ordered Mg0.75Zn0.25Te (P-43m), biaxially strained by +2% in the (111) plane, cell otherwise fixed; PET-OMat-S+D3(BJ) (machine-learned potential); elastic strain energy: 7.129 meV/atom; average in-plane stress (tensile positive): 1.697 GPa
Rh2W2C (R-3m), biaxially strained by -2.25% in the (0001) plane, cell otherwise fixed; PET-OMAD-S (machine-learned potential); elastic strain energy: 28.26 meV/atom; average in-plane stress (tensile positive): -16.53 GPa